GaAlN2 [R3m], +6.75% shear strain between [11-20] and [1-100]; PBE0@PBE; computed band gap: 4.37 eV
MoWO$_6$ [Amm2, #38], pressure: 6 GPa; PBE; volume: 13.9 Å³/atom